Simulation summary

GGA-PBEsol predicts that TaMo$_{4}$ (space group I4/m, No. 87) has a calculated band-gap energy of 0.00 eV.